First-principles data

Compound, Symmetry, System, Method, Remark, Result
Zr, "P63/mmc, no. 194", "basal ⟨a⟩-type edge dislocation, 1/3⟨11-20⟩(0001) slip system, line direction ξ = ⟨1-100⟩, dipole supercell with cores 27 Å apart", PBEsol, not checked against measurements, "line energy of the dislocation, sum of core energy and elastic strain energy 0.576 eV/Å; coefficient of ln(R/rc) in the elastic energy per unit length 0.222 eV/Å; dislocation excess volume per unit length -0.5 Å³/Å"
"In-Ga-Zn oxide (amorphous, 4:2:3 metal atomic ratio)", -, "O atom (bonded to 2 Ga and 1 Zn; 3.89 Å from the defect) at interstitial H (charge -1; as H on metal; nearest metals In at 1.8 Å, In at 2.0 Å, Ga at 2.1 Å, In at 2.6 Å and In at 3.5 Å)", r2SCAN, such values missed their lab check; a learned potential made the glass; usually not the lowest form at this charge, ¹⁷O NMR quadrupolar coupling parameter C_Q 3.88 MHz; quadrupolar asymmetry parameter ηQ 0.81
aqueous cleavage of the Si-N bond of Si(OSi(OH)3)(OH)2-NHSiH3 (a cluster model of nitride with silica on it) by H3PO4, -, "plus 3 explicit H2O, etchant conc. 1 M, proceeding associatively", LC-ωPBE-D3(BJ)/SMD//B3LYP-D4, this method missed its lab check, Gibbs free energy of the reactant complex relative to the separated reactants at 25 °C 16.0 kJ mol⁻¹; G(TS1) − G(separated reactants) for Si–O formation at 25 °C 28.6 kJ mol⁻¹; Gibbs free energy of the intermediate (adduct) relative to the separated reactants at 25 °C -5.2 kJ mol⁻¹; ΔG(isolated reactants → transition state 2) for cleavage of the Si–N bond at 25 °C 12.4 kJ mol⁻¹; free energy of the product complex with respect to the isolated reactants at 25 °C -42.5 kJ mol⁻¹
clean TiO2 anatase (101), -, "ordered monolayer of the phosphonic acid C8H19O3P (R-PO(OH)2 → RPO3H* + H*, R = octyl, H* on a surface anion), 3.45 molecules/nm², 2 per cell", r2SCAN+rVV10 on rev-vdW-DF2 geometries, not checked against measurements, reaction energy per molecule relative to the uncoated surface and gas-phase molecules (negative = favorable) -2.95 eV
(0001)-oriented hexagonal La2O3 with a hydroxylated surface carrying 10.0 OH sites per nm², -, "Si atom (in C3H9Si; bonded to 3 C, and to O of the surface) of the adsorbed product of the step O-H* + SiMe3(NMe2) → O-SiMe3* + HNMe2, at a coverage of 0.83/nm²", r2SCAN ΔSCF on r2SCAN+rVV10 geometries, "not checked against measurements; one of several forms of this termination; the surface is metastable, as it has a lower form; the product may have lower forms", initial-state part of the Si 2p3/2 shift (relative to Si bonded to N and 3 C in gaseous SiMe3(NMe2)) -0.43 eV
SiO2/Si(001) (model 2), -, "interstitial H (charge 0; spin moment 1 μB; 1.9 Å into the Si from the interface; nearest its centre are H at 0.0 Å, Si at 1.5 Å and Si at 2.3 Å) in a stack", PBEsol on HSE06 geometries, atoms' shifts narrowly missed their lab check; one small model of the interface, "Si 2p ΔBE due to the defect (initial state, single atom, r = 3.8 Å from the defect centre) -0.11 eV; Si 2p ΔBE due to the defect (initial state, single atom, r = 4.0 Å from the defect centre) -0.12 eV; mean defect-induced chemical shift of the silicon 2p binding energy (initial state, 2 atoms at 4.1 Å from the defect centre) 0.09 eV"
regular O site near the interface between amorphous InGaZnO4 and amorphous SiO2 on top of it, -, "2.2 Å into the amorphous InGaZnO4 from interface 2, total charge +1, reaction: O-H → H on another O, sought towards the channel's middle", r2SCAN + harmonic transition-state theory, one path at one site in one model; only H's modes are counted; no tunnelling; not checked against measurements, factor by which the forward reaction is faster with hydrogen than with deuterium at 125 °C 3.6; factor by which the forward reaction is faster with hydrogen than with deuterium at 400 °C 2.3
the gas-phase dissociative ionization e⁻ + MnOCl2 → MnOCl + Cl⁺ + 2 e⁻, -, -, r2SCAN-D4//ωB97X-D3(BJ), not checked against measurements, 0 K thermochemical limit for the reaction 16.57 eV